DFT results

r²SCAN predicts that cadmium at the manganese position (4-fold site) in CuMn5S8 (I-4m2) (substitution level 1/10) (remark: doubtful) has a ΔE_sub of 0.93 eV.
PBEsol gives Sb substituting for Si (site 1 of 4) in SnSi4C5 (P3m1) (1 in 16) a ΔE_sub of 3.94 eV.